Relaxed structures from a DFT study of Sb on Y's site in Y2O3 (Ia-3)

They can include metastable forms and reference structures, such as a clean host or a free molecule. Learned potentials proposed many of the starting structures, and made any amorphous part.

A periodic cell (O96SbY63, charge -4), relaxed in HSE06:
160
Lattice="0 -10.6089 -10.6089 -10.6089 10.6089 0 10.6089 0 -10.6089" pbc="T T T"
O 6.802 -6.685 -20.178
O 9.5 -9.118 -19.8
O 1.359 -1.057 -19.652
Y 7.599 -5.304 -18.566
Y -2.315 0.006 -18.561
Y 5.295 -2.632 -18.204
Y -0.003 2.653 -18.237
O 9.225 -6.349 -17.408
O 3.91 -4.246 -17.409
O 1.382 1.067 -17.395
O 6.337 -6.794 -17.302
O 1.022 -3.797 -17.271
O -1.008 -1.458 -17.296
O 6.802 -3.924 -16.953
O 3.807 -1.365 -16.897
O -1.479 1.391 -16.945
Y 7.942 -7.613 -15.91
Y -0.001 -5.317 -15.886
Y 5.289 -5.307 -15.902
Y 2.645 -2.996 -15.911
Y -2.602 -2.328 -15.943
Y 0.005 0.015 -15.915
Y 5.304 0.001 -15.909
Y 2.654 2.305 -15.92
O 3.738 -6.544 -14.91
O -1.467 -3.92 -14.862
O 9.113 -3.928 -14.878
O 1.501 -1.37 -14.864
O -3.749 1.352 -14.868
O 4.07 -9.172 -14.838
O -4.078 -1.619 -14.575
O 4.266 -3.769 -14.534
O 6.332 -1.489 -14.534
O 1.06 1.497 -14.53
O -1.044 3.805 -14.537
O 6.68 -6.346 -14.44
O 1.377 -4.235 -14.419
O -1.326 -1.027 -14.422
O 3.924 1.041 -14.415
Y 5.312 -7.993 -13.554
Y 0 -2.642 -13.607
Y 3.001 -5.29 -13.263
Sb -7.061 0 -13.261
Y -2.997 0 -13.261
Y 2.308 0 -13.261
Y 7.59 0 -13.261
Y -2.302 5.304 -13.273
Y -2.302 -5.303 -13.249
Y -5.297 -2.616 -12.968
Y 0.045 -8.02 -12.9
Y 5.304 -2.651 -12.911
Y 0 2.642 -12.916
O 1.389 -6.304 -12.117
O -3.929 -4.263 -12.082
O 6.671 -4.267 -12.112
O 3.924 -1.04 -12.108
O -1.326 1.027 -12.1
O 1.377 4.235 -12.103
O 4.276 -6.739 -11.998
O -1.044 -3.805 -11.986
O 1.06 -1.497 -11.993
O 6.332 1.489 -11.989
O 4.266 3.769 -11.988
O -1.102 6.738 -12.008
O -4.078 1.619 -11.947
O -6.54 -1.437 -11.685
O -3.749 -1.352 -11.654
O 6.789 -1.39 -11.656
O 1.501 1.37 -11.659
O -1.467 3.92 -11.661
O -1.496 -6.681 -11.645
O 3.828 -3.9 -11.641
O 1.162 -8.994 -11.282
Y -5.316 0.066 -10.689
Y 2.655 -7.643 -10.638
Y 0.009 -5.321 -10.612
Y 5.301 -5.306 -10.609
Y -2.667 -2.996 -10.612
Y 2.654 -2.305 -10.603
Y 0.005 -0.015 -10.608
Y 5.304 -0.001 -10.613
Y -2.602 2.328 -10.579
Y 7.972 2.296 -10.612
Y 2.645 2.996 -10.612
Y -0.001 5.318 -10.636
Y -2.644 7.599 -10.621
Y -8.029 -2.367 -10.543
O 1.495 -3.919 -9.577
O -1.479 -1.39 -9.578
O 3.807 1.365 -9.625
O -3.8 3.941 -9.554
O -6.777 1.405 -9.522
O 1.443 6.631 -9.497
O -1.551 9.207 -9.517
O 1.022 3.798 -9.252
O 1.047 -6.748 -9.198
O -4.272 -3.815 -9.22
O 4.271 -1.502 -9.246
O -1.008 1.459 -9.227
O -4.255 6.797 -9.236
O -1.384 -4.26 -9.114
O -6.359 -1.453 -9.091
O 1.382 -1.067 -9.128
O 6.671 1.032 -9.134
O -3.909 1.072 -9.105
O 3.91 4.247 -9.113
O -6.666 4.27 -9.112
O -1.392 6.331 -9.13
Y -0.003 -2.652 -8.285
Y -5.294 2.65 -8.305
Y 5.295 2.632 -8.319
Y -0.023 7.959 -8.297
Y 2.307 -5.304 -7.957
Y -7.597 0.001 -7.96
Y -2.315 -0.006 -7.961
Y 3.012 -0.001 -7.953
Y -3.004 5.305 -7.957
Y 2.293 5.305 -7.957
Y -0.023 2.65 -7.617
Y -5.294 7.959 -7.609
O 1.359 1.057 -6.87
O -3.938 -1.032 -6.78
O 4.25 1.453 -6.822
O -1.392 4.278 -6.784
O -6.666 6.339 -6.802
O -3.909 9.537 -6.808
O 1.047 -3.861 -6.715
O -1.109 -1.491 -6.723
O -6.337 1.502 -6.667
O -4.255 3.812 -6.677
O 3.832 -1.405 -6.392
O -1.551 1.402 -6.397
O 1.443 3.978 -6.417
O -3.8 6.669 -6.359
O -9.114 3.919 -6.337
Y 2.58 2.367 -5.371
Y 0.009 -5.288 -5.301
Y -2.637 -2.296 -5.302
Y 0.008 0.044 -5.262
Y -2.644 3.01 -5.292
Y -5.308 5.306 -5.304
Y -7.954 7.644 -5.275
Y -5.316 10.543 -5.225
O 1.162 -1.614 -4.632
O -3.82 1.39 -4.257
O -6.781 3.901 -4.273
O 0.858 1.751 -4.139
O -1.102 3.871 -3.905
O -6.333 6.739 -3.915
O -1.433 -1.018 -3.802
O -3.938 4.267 -3.801
O -9.22 6.304 -3.796
Y 0.045 -2.588 -3.013
Y -5.305 2.652 -3.003
Y -7.608 5.29 -2.65
O -1.433 1.018 -1.502
O -9.751 8.858 -1.166
O -6.871 6.545 -1.003
Y -5.32 5.308 -0.011
Y -10.601 10.565 -0.043

A periodic cell (O96SbY63, charge -3, net moment 1 μB), relaxed in HSE06:
160
Lattice="0 -10.6089 -10.6089 -10.6089 10.6089 0 10.6089 0 -10.6089" pbc="T T T"
O 6.805 -6.69 -20.174
O 9.508 -9.127 -19.801
O 1.369 -1.069 -19.662
Y 7.607 -5.305 -18.566
Y -2.309 0.001 -18.565
Y 5.304 -2.634 -18.206
Y -0.002 2.651 -18.238
O 9.227 -6.352 -17.407
O 3.917 -4.248 -17.41
O 1.378 1.057 -17.394
O 6.34 -6.794 -17.298
O 1.03 -3.803 -17.277
O -1.027 -1.478 -17.286
O 6.805 -3.919 -16.958
O 3.809 -1.37 -16.914
O -1.482 1.384 -16.944
Y 7.951 -7.614 -15.91
Y -0.004 -5.313 -15.893
Y 5.3 -5.294 -15.91
Y 2.647 -2.996 -15.913
Y -2.628 -2.315 -15.923
Y 0.003 0.009 -15.916
Y 5.304 0.001 -15.909
Y 2.65 2.303 -15.916
O 3.778 -6.579 -14.894
O -1.48 -3.919 -14.862
O 9.119 -3.922 -14.878
O 1.496 -1.374 -14.866
O -3.764 1.36 -14.858
O 4.074 -9.246 -14.754
O -4.155 -1.551 -14.55
O 4.264 -3.776 -14.537
O 6.334 -1.49 -14.536
O 1.05 1.492 -14.529
O -1.043 3.81 -14.535
O 6.687 -6.336 -14.436
O 1.378 -4.24 -14.423
O -1.344 -1.038 -14.422
O 3.922 1.039 -14.415
Y 5.314 -7.937 -13.576
Y 0.001 -2.649 -13.607
Y -2.293 -5.317 -13.251
Y 3.002 -5.287 -13.261
Sb -7.294 0 -13.261
Y -2.977 0 -13.261
Y 2.304 0 -13.261
Y 7.591 0 -13.261
Y -2.293 5.317 -13.272
Y 0.049 -8.021 -12.896
Y -5.295 -2.672 -12.947
Y 5.304 -2.649 -12.912
Y 0 2.649 -12.915
O 1.395 -6.308 -12.115
O -3.922 -4.273 -12.086
O 6.675 -4.264 -12.11
O 3.922 -1.039 -12.108
O -1.344 1.037 -12.1
O 1.378 4.24 -12.099
O 4.284 -6.733 -11.997
O -1.043 -3.81 -11.987
O 1.05 -1.492 -11.993
O 6.334 1.49 -11.987
O -4.155 1.55 -11.972
O 4.264 3.776 -11.985
O -1.084 6.756 -12.001
O -6.535 -1.362 -11.769
O -3.765 -1.361 -11.664
O 6.788 -1.389 -11.654
O 1.496 1.374 -11.657
O -1.48 3.919 -11.661
O -1.49 -6.687 -11.644
O 3.824 -3.901 -11.645
O 1.173 -9.004 -11.287
Y 2.656 -7.64 -10.635
Y 0.012 -5.32 -10.61
Y 5.3 -5.299 -10.605
Y -2.658 -2.995 -10.612
Y 2.65 -2.303 -10.606
Y 0.003 -0.009 -10.606
Y 5.304 -0.001 -10.613
Y -5.32 0.053 -10.632
Y -2.628 2.315 -10.599
Y 7.977 2.29 -10.611
Y 2.647 2.995 -10.609
Y -0.004 5.313 -10.63
Y 5.3 5.294 -10.613
Y -2.645 7.601 -10.619
Y -8 -2.366 -10.548
O 1.494 -3.916 -9.575
O -1.482 -1.384 -9.578
O 3.809 1.37 -9.609
O -3.804 3.933 -9.561
O -6.779 1.399 -9.517
O 1.458 6.639 -9.515
O -1.536 9.203 -9.523
O 1.048 -6.751 -9.2
O -4.269 -3.815 -9.225
O 4.266 -1.501 -9.247
O -1.027 1.478 -9.236
O 1.03 3.803 -9.245
O -4.252 6.796 -9.233
O -1.382 -4.257 -9.115
O -6.349 -1.455 -9.124
O 1.378 -1.057 -9.128
O 6.672 1.029 -9.128
O -3.916 1.066 -9.111
O 3.917 4.248 -9.113
O -6.666 4.269 -9.111
O -1.388 6.33 -9.127
Y -0.002 -2.651 -8.285
Y 5.304 2.634 -8.316
Y -5.3 2.656 -8.299
Y -0.02 7.954 -8.294
Y 2.305 -5.305 -7.957
Y -7.605 -0.001 -7.953
Y -2.309 -0.001 -7.957
Y 3.004 0.001 -7.961
Y -3.002 5.304 -7.957
Y 2.297 5.304 -7.957
Y -0.02 2.655 -7.619
Y -5.3 7.953 -7.615
O 1.369 1.069 -6.861
O -3.937 -1.029 -6.785
O 4.26 1.455 -6.79
O -1.388 4.279 -6.786
O -6.666 6.34 -6.803
O -3.916 9.543 -6.803
O 1.048 -3.858 -6.714
O -1.101 -1.482 -6.721
O -6.343 1.501 -6.667
O -4.252 3.812 -6.681
O 3.83 -1.399 -6.397
O -1.536 1.406 -6.391
O 1.458 3.97 -6.399
O -3.804 6.675 -6.353
O -9.115 3.916 -6.338
Y 2.609 2.366 -5.366
Y 0.012 -5.289 -5.303
Y -2.632 -2.29 -5.302
Y 0.013 0.045 -5.263
Y -2.645 3.008 -5.294
Y -5.309 5.299 -5.308
Y -7.953 7.639 -5.278
Y -5.32 10.555 -5.281
O 1.173 -1.605 -4.626
O -3.821 1.389 -4.26
O -6.785 3.9 -4.268
O 0.942 1.701 -4.091
O -1.084 3.853 -3.912
O -6.325 6.733 -3.917
O -1.427 -1.014 -3.803
O -3.934 4.264 -3.803
O -9.214 6.308 -3.799
Y 0.049 -2.588 -3.017
Y -5.304 2.649 -3.001
Y -7.607 5.287 -2.652
O -1.426 1.014 -1.501
O -9.666 8.908 -1.214
O -6.831 6.579 -1.019
Y -10.596 10.564 -0.041

A periodic cell (O96SbY63, charge -2), relaxed in HSE06:
160
Lattice="0 -10.6089 -10.6089 -10.6089 10.6089 0 10.6089 0 -10.6089" pbc="T T T"
O 6.791 -6.682 -20.172
O 9.502 -9.13 -19.809
O 1.372 -1.054 -19.683
Y 7.608 -5.302 -18.564
Y -2.304 -0.001 -18.565
Y 5.3 -2.637 -18.226
Y -0.002 2.646 -18.243
O 9.222 -6.359 -17.41
O 3.923 -4.257 -17.407
O 1.376 1.047 -17.395
O 6.342 -6.795 -17.298
O 1.038 -3.817 -17.283
O -1.032 -1.493 -17.28
O 6.792 -3.92 -16.961
O 3.81 -1.379 -16.951
O -1.489 1.376 -16.941
Y 7.949 -7.61 -15.905
Y 0.008 -5.324 -15.892
Y 5.309 -5.31 -15.906
Y 2.651 -3.002 -15.918
Y -2.637 -2.314 -15.915
Y 0.001 0.004 -15.916
Y 5.298 0.002 -15.915
Y 2.645 2.305 -15.916
O 3.809 -6.687 -14.869
O -1.481 -3.919 -14.866
O 9.116 -3.925 -14.885
O 1.496 -1.379 -14.868
O -3.797 1.369 -14.872
O 4.003 -9.581 -14.58
O 4.261 -3.809 -14.539
O -4.243 -1.499 -14.545
O 6.329 -1.49 -14.54
O 1.044 1.489 -14.529
O -1.046 3.807 -14.534
O 6.676 -6.353 -14.427
O 1.385 -4.25 -14.425
O -1.369 -1.048 -14.422
O 3.918 1.043 -14.417
Y 5.266 -7.98 -13.566
Y 0.004 -2.654 -13.609
Y -2.301 -5.307 -13.254
Y 3.014 -5.298 -13.257
Y -2.985 0.002 -13.262
Y 2.301 0.002 -13.261
Y 7.581 0.001 -13.264
Y -2.304 5.311 -13.27
Y -0.004 -7.981 -12.886
Y -5.283 -2.676 -12.926
Y 5.301 -2.649 -12.913
Sb -7.772 0.46 -12.924
Y 0.002 2.655 -12.913
O 1.398 -6.323 -12.115
O -3.923 -4.263 -12.089
O 6.676 -4.249 -12.109
O -6.623 -1.117 -12.075
O 3.919 -1.035 -12.102
O -1.355 1.037 -12.102
O 1.388 4.253 -12.1
O 4.326 -6.685 -12
O -1.045 -3.807 -11.99
O 1.044 -1.487 -11.992
O -4.184 1.511 -11.995
O 6.317 1.494 -11.982
O 4.261 3.811 -11.985
O -1.089 6.746 -12.01
O 3.815 -3.893 -11.65
O -3.804 -1.371 -11.664
O 6.784 -1.383 -11.651
O 1.495 1.38 -11.654
O -1.477 3.916 -11.657
O -1.503 -6.678 -11.64
O 1.189 -9.055 -11.32
Y 2.703 -7.646 -10.667
Y 0.016 -5.318 -10.607
Y 5.31 -5.283 -10.601
Y -2.651 -2.99 -10.608
Y -7.997 -2.33 -10.608
Y 2.646 -2.301 -10.608
Y 10.568 -0.061 -10.641
Y 0.003 -0.001 -10.604
Y 5.298 -0.003 -10.607
Y -5.339 0.074 -10.641
Y -2.634 2.312 -10.604
Y 7.955 2.295 -10.606
Y 2.646 3.002 -10.608
Y 0.003 5.323 -10.633
Y 5.302 5.305 -10.607
Y -2.64 7.601 -10.624
O 1.489 -3.916 -9.577
O -1.485 -1.377 -9.575
O 3.803 1.375 -9.575
O -3.797 3.935 -9.557
O -6.783 1.399 -9.491
O 1.498 6.663 -9.539
O -1.539 9.202 -9.516
O 1.041 -6.766 -9.215
O -4.264 -3.812 -9.229
O -6.35 -1.465 -9.226
O 4.26 -1.501 -9.235
O -1.032 1.487 -9.233
O 1.038 3.81 -9.238
O -4.235 6.802 -9.225
O -1.384 -4.253 -9.117
O 1.379 -1.049 -9.118
O 6.665 1.036 -9.114
O -3.922 1.064 -9.126
O -6.667 4.261 -9.126
O 3.921 4.259 -9.121
O -1.37 6.335 -9.127
Y -0.005 -2.648 -8.287
Y 5.301 2.649 -8.315
Y -5.299 2.661 -8.293
Y -0.003 7.954 -8.301
Y 2.299 -5.325 -7.977
Y -7.615 0.001 -7.96
Y -2.306 0.006 -7.951
Y 3 -0.009 -7.95
Y -2.987 5.306 -7.955
Y 2.301 5.304 -7.957
Y -0.005 2.649 -7.607
Y -5.3 7.94 -7.617
O -3.94 -1.033 -6.797
O 1.385 1.055 -6.827
O -1.374 4.272 -6.784
O -6.669 6.326 -6.821
O -3.903 9.532 -6.814
O 1.038 -3.868 -6.724
O -1.086 -1.476 -6.707
O -6.345 1.502 -6.662
O 4.278 1.472 -6.729
O -4.248 3.82 -6.678
O 3.843 -1.398 -6.37
O -1.519 1.402 -6.374
O 1.493 3.94 -6.374
O -9.12 3.909 -6.348
O -3.806 6.678 -6.343
Y 5.347 -0.017 -5.363
Y 0.001 -5.303 -5.307
Y -2.637 -2.292 -5.304
Y 2.634 2.319 -5.333
Y -2.648 3.006 -5.295
Y -5.308 5.303 -5.309
Y -7.98 7.596 -5.326
Y 0.03 0.032 -5.24
O 1.251 -1.583 -4.58
O -3.829 1.391 -4.261
O -6.796 3.918 -4.262
O 0.968 1.728 -4.042
O -1.092 3.852 -3.906
O -6.335 6.782 -3.926
O -1.418 -1.018 -3.8
O -3.941 4.269 -3.802
O -9.215 6.3 -3.814
Y 0.049 -2.598 -3.02
Y -5.312 2.655 -3
Y -7.604 5.306 -2.658
O -1.446 1.031 -1.498
O -9.728 8.874 -1.179
O -6.792 6.671 -1.043

A periodic cell (O96SbY63), relaxed in HSE06:
160
Lattice="0 -10.6089 -10.6089 -10.6089 10.6089 0 10.6089 0 -10.6089" pbc="T T T"
O 6.775 -6.681 -20.172
O 9.372 -8.951 -19.709
O 1.509 -1.237 -19.561
Y 7.609 -5.312 -18.561
Y -2.308 0.053 -18.554
Y 5.317 -2.651 -18.211
Y -0.004 2.673 -18.201
O 9.23 -6.329 -17.376
O 3.927 -4.262 -17.408
O 1.386 1.053 -17.404
O 6.347 -6.799 -17.291
O 1.046 -3.834 -17.291
O -1.062 -1.481 -17.326
O 6.801 -3.926 -16.95
O 3.842 -1.379 -16.938
O -1.489 1.376 -16.909
Y 7.958 -7.602 -15.901
Y 5.304 -5.305 -15.914
Y 2.658 -3 -15.921
Y -2.653 -2.299 -15.92
Y 0.008 -0.003 -15.921
Y 2.658 2.308 -15.909
O 3.81 -6.682 -14.871
O -1.49 -3.927 -14.875
O 9.129 -3.905 -14.851
O 1.491 -1.386 -14.874
O -3.822 1.387 -14.866
O 4.268 -3.807 -14.535
O -4.266 -1.489 -14.537
O 6.367 -1.48 -14.514
O 1.047 1.487 -14.535
O -1.042 3.825 -14.525
O 3.928 -9.563 -14.443
O 6.683 -6.341 -14.416
O 1.386 -4.257 -14.431
O -1.38 -1.05 -14.432
O 3.932 1.047 -14.415
Y 5.297 -7.951 -13.609
Y -0.001 -2.658 -13.613
Y -2.299 -5.311 -13.262
Y 3.007 -5.292 -13.26
Y -3.004 -0.001 -13.267
Y 2.302 -0.003 -13.265
Y -2.3 5.304 -13.258
Y 7.618 -0.019 -13.247
Y 0.053 -7.946 -12.917
Y -5.311 -2.653 -12.908
Y 5.304 -2.649 -12.91
Y -0.002 2.646 -12.916
O 1.376 -6.3 -12.098
O -3.927 -4.266 -12.099
O 6.704 -4.242 -12.089
O -6.717 -1.062 -12.09
O 3.92 -1.047 -12.104
O -1.385 1.041 -12.103
O 1.377 4.253 -12.103
O 4.28 -6.766 -11.988
O -1.05 -3.823 -11.989
O 1.041 -1.494 -11.994
O -4.265 1.492 -11.995
O 6.378 1.478 -11.998
O 4.264 3.808 -11.987
O -1.035 6.794 -11.989
O 1.658 -9.1 -11.847
O -1.481 -6.717 -11.671
O 3.825 -3.915 -11.652
O -3.823 -1.38 -11.659
O 1.485 1.375 -11.658
O -1.495 3.92 -11.656
O 6.794 -1.38 -11.644
Y 2.673 -7.591 -10.613
Y -0.003 -5.312 -10.602
Y -2.658 -3.004 -10.61
Y -7.946 -2.308 -10.556
Y 2.646 -2.307 -10.611
Sb -10.578 0.031 -10.578
Y -5.312 0.008 -10.612
Y -0.005 -0.004 -10.614
Y 5.293 0.002 -10.61
Y -2.656 2.302 -10.613
Y 7.935 2.329 -10.58
Y 2.646 2.996 -10.613
Y -5.294 5.318 -10.602
Y -0.001 5.294 -10.608
Y 5.297 5.307 -10.604
Y -2.638 7.618 -10.628
O -1.377 9.334 -9.68
O 1.487 -3.926 -9.563
O -1.494 -1.385 -9.568
O -6.795 1.386 -9.556
O 3.799 1.377 -9.572
O -3.806 3.932 -9.562
O 1.495 6.637 -9.586
O 1.053 -6.795 -9.223
O -4.257 -3.822 -9.223
O -6.3 -1.489 -9.233
O 4.253 -1.494 -9.232
O -1.049 1.485 -9.235
O 1.037 3.8 -9.232
O -4.243 6.819 -9.231
O -1.386 -4.264 -9.118
O 1.375 -1.049 -9.124
O -3.926 1.047 -9.123
O 6.637 1.023 -9.115
O -6.666 4.28 -9.108
O 3.916 4.253 -9.121
O -1.389 6.378 -9.131
Y -0.004 -2.656 -8.307
Y 5.291 2.648 -8.303
Y -5.299 2.658 -8.301
Y 0.029 7.935 -8.28
Y 2.308 -5.299 -7.951
Y -2.307 -0.002 -7.963
Y 2.996 -0.004 -7.963
Y -2.997 5.315 -7.957
Y 2.306 5.29 -7.961
Y -7.591 -0.004 -7.936
Y -0.005 2.646 -7.614
Y -5.306 7.963 -7.608
O -3.916 -1.042 -6.784
O 1.377 1.037 -6.81
O -1.378 4.265 -6.801
O -6.684 6.356 -6.787
O -3.925 9.574 -6.8
O 1.047 -3.806 -6.678
O -1.047 -1.495 -6.689
O -6.329 1.501 -6.667
O 4.252 1.488 -6.693
O -4.253 3.822 -6.684
O -1.494 1.378 -6.357
O 1.488 3.917 -6.357
O -3.817 6.691 -6.351
O 3.808 -1.377 -6.345
O -9.108 3.943 -6.33
Y -2.649 -2.3 -5.305
Y -5.291 0.008 -5.294
Y 0.001 -0.001 -5.316
Y 5.307 0.005 -5.312
Y 2.648 2.306 -5.319
Y -2.646 3.002 -5.307
Y -10.601 5.315 -5.291
Y -5.302 5.307 -5.302
Y 0.005 5.297 -5.302
Y -7.957 7.612 -5.294
O -6.787 3.925 -4.253
O 1.478 -1.389 -4.231
O -3.79 1.378 -4.243
O 1.023 1.495 -3.973
O -1.035 3.81 -3.925
O -6.35 6.793 -3.918
O -1.38 -1.035 -3.815
O -3.918 4.259 -3.817
O -9.231 6.366 -3.79
Y -0.019 -2.638 -2.991
Y -5.294 2.652 -2.997
Y 2.329 0.029 -2.674
Y -7.608 5.303 -2.646
O -1.276 0.929 -1.377
O -9.68 9.232 -1.275
O -6.799 6.684 -1.035

A periodic cell (O96SbY63, charge +2), relaxed in HSE06:
160
Lattice="0 -10.6089 -10.6089 -10.6089 10.6089 0 10.6089 0 -10.6089" pbc="T T T"
O 6.77 -6.688 -20.17
O 9.561 -9.144 -19.835
O 1.378 -1.122 -19.722
Y 7.609 -5.307 -18.561
Y -2.314 -0.003 -18.56
Y 5.311 -2.65 -18.22
Y -0.003 2.648 -18.218
O 9.226 -6.352 -17.379
O 3.91 -4.265 -17.422
O 1.052 -3.81 -17.354
O 1.376 1.038 -17.408
O 6.347 -6.801 -17.286
O -1.039 -1.508 -17.307
O 6.799 -3.928 -16.951
O 3.821 -1.383 -16.964
O -1.497 1.372 -16.956
Y 7.951 -7.618 -15.91
Y -0.007 -5.299 -15.908
Y 5.304 -5.304 -15.913
Y 2.658 -2.991 -15.917
Y -2.654 -2.306 -15.906
Y 0 0 -15.913
Y 2.654 2.307 -15.92
O 3.81 -6.681 -14.876
O -1.479 -3.923 -14.875
O 1.497 -1.372 -14.871
O -3.821 1.383 -14.863
O 9.113 -3.927 -14.792
O 4.262 -3.808 -14.541
O -4.255 -1.485 -14.528
O 6.355 -1.483 -14.53
O 1.039 1.508 -14.519
O -1.052 3.81 -14.472
O 3.919 -9.559 -14.429
O 6.699 -6.344 -14.405
O 1.383 -4.256 -14.448
O -1.376 -1.037 -14.419
O 3.921 1.051 -14.43
Y 5.297 -7.959 -13.607
Y 0.003 -2.648 -13.609
Y -2.302 -5.303 -13.257
Y 3 -5.301 -13.266
Y -2.998 0.012 -13.262
Y 2.314 0.003 -13.267
Y 7.611 0.007 -13.263
Y -2.29 5.288 -13.278
Y -0.001 -7.953 -12.911
Y -5.287 -2.643 -12.912
Y 5.307 -2.647 -12.923
Y 0.017 2.635 -12.899
O 1.383 -6.348 -12.102
O -3.929 -4.268 -12.092
O 6.745 -4.253 -12.104
O -6.695 -1.046 -12.098
O 3.932 -1.042 -12.106
O -1.378 1.122 -12.104
O 4.266 -6.784 -11.99
O -1.043 -3.812 -11.992
O 1.048 -1.465 -11.992
O -4.248 1.505 -11.977
O 6.342 1.495 -11.985
O 4.182 3.809 -11.987
O 1.276 4.475 -11.941
O -0.83 6.636 -11.886
O -1.493 -6.687 -11.652
O 3.839 -3.921 -11.657
O -3.81 -1.373 -11.654
O 1.495 1.441 -11.661
O 1.483 -9.233 -11.646
O 6.813 -1.394 -11.648
O -1.332 4.028 -11.438
Y -7.95 -2.294 -10.659
Y 2.648 -7.606 -10.61
Y -5.299 -5.297 -10.603
Y 0 -5.304 -10.609
Y 5.299 -5.312 -10.614
Y -2.649 -3.003 -10.608
Y 2.657 -2.305 -10.612
Y -5.305 0 -10.609
Y 0.005 -0.005 -10.602
Y 5.304 0 -10.609
Y -2.659 2.294 -10.559
Y 7.952 2.305 -10.606
Y 2.669 3.015 -10.592
Sb 0 5.305 -10.609
Y -2.669 7.594 -10.626
O 1.332 6.581 -9.779
O 1.493 -3.922 -9.566
O -1.483 -1.376 -9.572
O -6.799 1.373 -9.564
O 3.796 1.394 -9.57
O -3.825 3.915 -9.57
O -1.495 9.168 -9.557
O 0.83 3.973 -9.332
O -1.276 6.134 -9.277
O 1.043 -6.797 -9.226
O -4.266 -3.825 -9.228
O -6.361 -1.505 -9.241
O 4.267 -1.494 -9.232
O -1.039 1.479 -9.219
O -4.183 6.8 -9.231
O -1.383 -4.261 -9.116
O 1.381 -1.039 -9.129
O -3.914 1.046 -9.12
O 6.677 1.042 -9.112
O -6.68 4.268 -9.126
O 3.864 4.253 -9.114
Y 0.001 -2.656 -8.307
Y -5.322 2.643 -8.306
Y 5.301 2.647 -8.295
Y -0.017 7.974 -8.319
Y 2.302 -5.305 -7.96
Y -7.611 -0.012 -7.955
Y 2.998 -0.007 -7.955
Y -2.303 -0.018 -7.948
Y -3.01 5.254 -7.95
Y 2.29 5.321 -7.94
Y -0.05 2.645 -7.599
Y -5.292 7.958 -7.611
O -3.919 -1.05 -6.789
O 1.368 1.056 -6.809
O -1.39 4.266 -6.784
O -6.678 6.35 -6.799
O -3.921 9.558 -6.788
O 1.037 -3.822 -6.68
O -1.045 -1.495 -6.678
O -6.354 1.485 -6.69
O 4.254 1.483 -6.688
O -4.258 3.815 -6.694
O 3.82 -1.385 -6.354
O -1.489 1.39 -6.351
O 1.496 3.927 -6.426
O -3.8 6.673 -6.361
O -9.13 3.923 -6.343
Y -2.653 -2.306 -5.292
Y -5.304 0.001 -5.305
Y 0 0 -5.304
Y 5.304 -0.001 -5.303
Y 2.653 2.306 -5.317
Y -2.661 3.001 -5.286
Y -10.602 5.299 -5.31
Y -5.305 5.305 -5.304
Y -7.948 7.608 -5.322
O 1.489 -1.39 -4.258
O -3.82 1.385 -4.254
O -6.81 3.936 -4.248
O 1.045 1.495 -3.931
O -1.037 3.822 -3.929
O -6.351 6.794 -3.914
O -1.368 -1.056 -3.799
O -3.931 4.259 -3.81
O -9.219 6.344 -3.825
Y 0.05 -2.645 -3.01
Y -5.317 2.651 -2.998
Y 2.303 0.018 -2.661
Y -7.599 5.355 -2.659
O -1.381 1.039 -1.479
O -9.57 9.13 -1.39
O -6.784 6.694 -1.039
Y -0.005 0.005 -0.007
